First-principles data

Compound  Space group  System  Functional  Remark  Result  observed
Sr4TeSe3  R-3m  fixed Ba4TeSe3 cell  DFT-r2SCAN  -  frequency of the lowest Γ-point optical mode (negative values denote imaginary frequencies) 39.53 cm-1; average electronic part of the relative permittivity 4.616; directionally averaged long-wavelength refractive index 2.148; birefringence Δn (ne − no) -0.003  -
RhTiLiSi  F-43m  -  PET-OMAD-S+D3(BJ) (machine-learned potential)  -  incompressibility 168 GPa  -
beta-Si3N4  -  +0.5% (0001) biaxial strain  TPSSh  -  calculated minimum direct band gap 5.570 eV  unstrained Si3N4 (c (cubic), Fd-3m): band gap 4.8 eV
Pb2SnCGe2  I-4m2  +5.4% shear, axes [001] and [110]  DFT-HSE06  without LO-TO splitting  highest optical phonon frequency at Γ 434 cm-1  -